Computed values

Crystal & Space group & Case & Theory & Volume [Å^3/atom] \\
\hline
In3Al2N3As2 & R3m & at 1.5 GPa & DFT-PBEsol & 18 \\